Simulation summary

Calculations on the point defect Cu_Mn (site 1 of 2) in Mn4CoNi15 intermetallic [P4/mmm, no. 123] (25% Cu-doped) with DFT-r2SCAN yield a D(E) averaged from about 0.4 eV below to about 0.4 eV above EF of 0.765 states/eV per atom, a spin polarisation of the electronic states near the Fermi level of -53.62 %, a total magnetization of the cell of 22.76 μB and a largest local magnetic moment (spin contribution) of 3.636 μB.

With r2SCAN+rVV10, we obtain for the point defect Co_Cr in CrIr7 intermetallic [Fm-3m, no. 225] (1-in-4 replacement) a D(E) averaged from about 0.4 eV below to about 0.4 eV above EF of 0.798 states/eV per atom, a spin polarisation of the electronic states near the Fermi level of 13.24 % and a largest local magnetic moment (spin contribution) of 2.465 μB.

Calculations on TaTiNb5V5 [P2/m] with DFT-r2SCAN yield a D(E) averaged from about 0.4 eV below to about 0.4 eV above EF of 1.444 states/eV per atom.

Calculations on the point defect Ga_i⁰ in In3GaPSb3 [R3m, no. 160] (calculated in a cell of 32 atoms) with DFT-r2SCAN yield a D(E) averaged from about 0.4 eV below to about 0.4 eV above EF of 0.144 states/eV per atom.

With DFT (LDA), we obtain for Mg4NiCu [P4/mcc] a D(E) averaged from about 0.4 eV below to about 0.4 eV above EF of 0.394 states/eV per atom.

Calculations on the point defect Al_W in orthorhombic WP2 (25% Al-doped) with DFT-PBEsol yield a D(E) averaged from about 0.4 eV below to about 0.4 eV above EF of 0.290 states/eV per atom.

With OFR2, we obtain for Sn6InGe23C6 [Cm, no. 8] a D(E) averaged from about 0.4 eV below to about 0.4 eV above EF of 0.130 states/eV per atom.

Calculations on Zn substituting for Cu (site 3 of 3) in Cu2C3S3 [P-1] (1 in 8) with DFT-r2SCAN (remark: doubtful: the average over energy may be far from the value at the Fermi level itself, and can even change the other way) yield a D(E) averaged from about 0.4 eV below to about 0.4 eV above EF of 0.152 states/eV per atom.

Calculations on the point defect V_Cu⁰ (4-fold site) in strontium silver copper antimonide Sr2AgCu3Sb4 [P-4m2, no. 115] (calculated in a cell of 30 atoms) with DFT-HSE06 yield a D(E) averaged from about 0.4 eV below to about 0.4 eV above EF of 0.307 states/eV per atom.

Calculations on the point defect Lu_Y in yttrium platinum silicide YPtSi [Pnma, no. 62] (1-in-8 replacement) with MVS yield a D(E) averaged from about 0.4 eV below to about 0.4 eV above EF of 0.365 states/eV per atom.

Calculations on the point defect V_Cu⁰ in Ru2NiCu intermetallic [P4/mmm, no. 123] (calculated in a cell of 36 atoms) with r2SCAN+SOC yield a D(E) averaged from about 0.4 eV below to about 0.4 eV above EF of 1.179 states/eV per atom.

Calculations on the point defect Hf_Zr in zirconium palladium arsenide ZrPdAs [P31m, no. 157] (1-in-9 replacement) with DFT-r2SCAN yield a D(E) averaged from about 0.4 eV below to about 0.4 eV above EF of 0.568 states/eV per atom.